DFT results

rhombohedral Si2CGe (space group R3m, #160), neutral V_Ge, 28 atoms/cell / DFT-PBEsol / average DOS within approximately ±0.4 eV of the Fermi level 0.162 states/eV per atom
GeSi7 (space group R3), neutral Ge-on-Si antisite (site 1 of 3), 32-atom cell, Si-rich / r2SCAN+rVV10 (remark: doubtful: it includes the strain energy of another functional's geometry) / formation enthalpy -1.44 eV
hexagonal indium(II) sulfide (space group P63/mmc, #194), Zn_In, 1 out of 16 / MACE-MPA-0 (machine-learned potential) (remark: doubtful: it includes the strain energy of another functional's geometry) / substitutional energy 0.51 eV
Li2MnCoAs2 (space group P-4m2) / DFT (LDA) (remark: doubtful) / average DOS within approximately ±0.2 eV of the Fermi level 0.733 states/eV per atom / spin polarization near EF -40.23 % / maximum spin magnetic moment on a single atom 1.774 μB
orthorhombic ScTaB4 (space group Pmmm, #47), Zr_Sc, 1 out of 4 / MACE-MPA-0 (machine-learned potential) / substitutional energy -0.04 eV
monoclinic ordered In0.5Ga0.5S0.5Se0.5 (space group Cm, #8), two-dimensional (2D) nanosheet, thickness 1 layer / HSE06@PBE / computed smallest direct gap 2.663 eV
trigonal ordered In0.5Ga0.5P (space group P3m1, #156), Cd_In (site 3 of 3), 1 out of 9 / DFT-PBE / unit-cell edge length a 4.048 Å / c-axis lattice parameter 19.96 Å / doped-site bond distance d_avg, averaged over the 4 nearest neighbours 2.534 Å / ΔV/V (per-atom volumes) -0.331 %
Ag2Cu2Al (space group R3m), (11-20) surface, 8.4 Å film / DFT-PBEsol / mean distance to the closest neighbouring atom 2.530 Å / separation of the film's two opposite outermost atomic planes 7.315 Å / shortest interatomic distance d_min 2.399 Å
tetragonal ordered NaBr0.75Cl0.25 (space group P4/mmm, #123), (001) biaxial strain, ε∥ = +1% / DFT-PBEsol / unit-cell edge length a 5.902 Å / c-axis lattice parameter 5.830 Å
Tl2Ga2Se3Te (space group P3m1), Zn substituting for Tl (next to 3 Se and 1 Tl), 1 in 8 / PBE+D3(BJ) / unit-cell edge length a 3.929 Å / c-axis lattice parameter 16.75 Å / doped-site bond distance d_avg, averaged over the 4 nearest neighbours 2.526 Å / ΔV/V (per-atom volumes) -2.025 %
geikielite (MgTiO3) (space group R-3), (0001) surface, 9.2 Å film / HSEsol / computed energy band gap 5.33 eV; vs expt.: bulk MgTiO3 (geikielite, R-3): band gap 3.7 eV
HfSTe (space group P3m1), sheet, 1 layer / PBE+D3(BJ) / electron work function 4.69 eV
trigonal ordered In0.25Ga0.75As (space group P3m1, #156), Sb_As (site 7 of 8), 1 out of 24 / DFT-r2SCAN / computed max. energy gap near EF 0.274 eV / computed HOMO-LUMO gap 0.274 eV; vs expt.: In0.25Ga0.75As (alloy, F-43m): band gap 1.18 eV (film, strained on GaAs, optical measurement)
monoclinic SnPtSSe3 (space group Pm, #6), two-dimensional (2D) nanosheet, 4 layers thick / PBE+D3(BJ) / cleavage energy 0.52 J m⁻²
tetragonal Mn2ZnAl (space group P4/mmm, #123), (110) facet, 5.7-Å-thick slab / DFT-PBE / electron work function 4.05 eV
trigonal ZrSnS2Te2 (space group P3m1, #156), Ta_Zr, 1 out of 4 / PBE+D3(BJ) / average DOS within approximately ±0.4 eV of the Fermi level 0.410 states/eV per atom
ScInN2 (space group R-3m) / DFT-PBEsol / unit-cell edge length a 3.248 Å / c-axis lattice parameter 15.55 Å / density 6.583 g/cc / mean distance to the closest neighbouring atom 2.261 Å / average distance between In and its 6 nearest neighbours 2.319 Å
trigonal TiSnS3Se (space group P3m1, #156), Br_Se, 1 out of 4 / r2SCAN+D3(BJ) / substitutional energy -0.55 eV
Hf2Zr3NbN6 (space group P2/m), S substituting for N (next to 1 Hf, 1 Nb and 4 Zr), 1 in 12 / DFT-PBE / average DOS within approximately ±0.4 eV of the Fermi level 0.321 states/eV per atom
wurtzite cadmium(II) telluride (space group P63mc, #186), (11-20) facet, 7.0-Å-thick slab / DFT-PBE / E_vac − E_VBM 5.49 eV; vs expt.: CdTe (phase not stated): ionisation energy 5.78 eV (p-type, quoted as hole affinity)
MoTe4Br (space group P-1), sheet, 2 layers / DFT-r2SCAN / CBM depth below vacuum 3.97 eV
tetragonal Na2PtH4 (space group I4/mmm, #139) / DFT-PBE / mean clamped-ion dielectric constant 3.457 / direction-averaged n(0) 1.859 / double refraction (ne − no) -0.039
orthorhombic ordered Cd0.125Hg0.625Zn0.25S0.5Se0.5 (space group Amm2, #38) / Stillinger-Weber (force field) / average volume per atom 25.1 Å^3/atom
tetragonal ordered Cd0.5Zn0.5Te (space group I-42d, #122), (110) facet, 11.1-Å-thick slab / DFT-r2SCAN / E_vac − E_VBM 5.43 eV
FeB-type YNi / DFT-r2SCAN / average DOS within approximately ±0.4 eV of the Fermi level 0.702 states/eV per atom
chalcopyrite ZnGeP2 (space group I-42d), (110) surface, 3.9 Å film / r2SCAN+D3(BJ) / E_vac − E_VBM 5.95 eV
orthorhombic disilicon carbide (space group Imm2, #44), (100) facet, 8.1-Å-thick slab / DFT-PBE / CBM depth below vacuum 5.02 eV
2H-tungsten(IV) telluride, two-dimensional (2D) nanosheet, thickness 1 layer / PET-OMat-S (machine-learned potential) (remark: doubtful: it includes the strain energy of another functional's geometry) / E_form -0.08 eV per atom
monoclinic BaPbF2ClI (space group Pm, #6) / DFT-PBEsol (remark: doubtful) / hole effective mass mh* harmonically averaged over directions 1.060 mₑ
rocksalt nickel monohydride / BLYP (remark: doubtful) / average DOS within approximately ±0.2 eV of the Fermi level 0.447 states/eV per atom
trigonal ordered Mg0.25Zn0.75O (space group P3m1, #156), neutral Mg_i, -2% biaxial (0001) strain, 32-atom supercell, elemental reference states / DFT-PBEsol / formation enthalpy 1.41 eV
InAlN2 (space group P3m1), neutral In vacancy (site 1 of 3), 36-atom cell / DFT-PBEsol (remark: doubtful: the moment doesn't fit the electron count, so bands are partly filled on this k-mesh) / total magnetic moment per cell 2.839 μB / maximum spin magnetic moment on a single atom 0.486 μB